DFT results

When a 0°-aligned MoSe2/MoSe2 bilayer (bottom layer AbA, top layer BcB) (under 4 GPa of vertical compressive stress, atomic planes lettered upward, capitals mark anions) is calculated with r2SCAN+rVV10 (remark: not checked against measurements), the interlayer spacing between the facing atomic planes is 2.894 Å, the electrostatic potential step (vacuum above minus below) is -94.2 mV, the interlayer shear mode of rigid layers is 26.0 cm-1, the interlayer breathing mode of rigid layers is 46.3 cm-1, the splitting of the top two valence bands at K is 106 meV and the mean electrostatic potential at the upper layer's atoms minus the lower's is -89.8 mV.

When bilayer ZrSe2 (antiparallel, AbC AcB stacking) (anion sites in capitals, lowest plane first, at a biaxial strain of +2%) is calculated with r2SCAN+rVV10 (remark: not checked against measurements), the interlayer spacing between the facing atomic planes is 3.163 Å, the electrostatic potential step (vacuum above minus below) is 48.1 mV, the interlayer shear mode of rigid layers is 13.4 cm-1, the interlayer breathing mode of rigid layers is 30.7 cm-1, the mean electrostatic potential at the upper layer's atoms minus the lower's is 39.8 mV and the electron transfer from the lower layer to the upper is -1.13 ×10¹² cm⁻².

When a 0°-aligned H-MoTe2 homobilayer with the top layer's anions over the bottom layer's cations (AbA BcB) (anion sites in capitals, lowest plane first, at a biaxial strain of -2%) is calculated with optB86b-vdW (remark: not checked against measurements; sensitive to the choice of valence shells), the interlayer spacing between the facing atomic planes is 3.496 Å.